Computed values

With hybrid DFT (HSE06), we obtain for monoclinic Hf1 P1 Rh1 (P2_1/m, no. 11) a theoretical band-gap energy of 0.00 eV.
Calculations on monoclinic K2 Se6 U1 Y2 (C2/m, no. 12) with hybrid DFT (HSE06) yield a theoretical smallest direct gap of 2.60 eV.
With DFT (r2SCAN), we obtain for orthorhombic Ca3 Pd2 Pt1 (Cmmm, no. 65) a small-sphere absorption in water over the 400–700 nm range of 35 μm²/μm³ and a small-sphere absorption in water over the 700–1350 nm range of 3.7 μm²/μm³.
With r²SCAN+U, we obtain for V2(HPO4)3(PO4) (P1) a minimum H–O interatomic distance of 0.99 Å, a minimum P–O interatomic distance of 1.48 Å and a minimum V–O interatomic distance of 1.83 Å.